formula	symmetry	method	density of states within about 0.2 eV of the Fermi level [states/eV per atom]	spin polarisation near the Fermi level [%]	largest spin moment on one atom [μB]
Pt4Ni2Pd3	Immm	LDA	1.772	-41.62	0.760